Calculated properties

We ran vdW-DF-cx on Pb2GeSn (space group P-4m2) and found that its θ_D from the mean sound velocity is 146.4 K.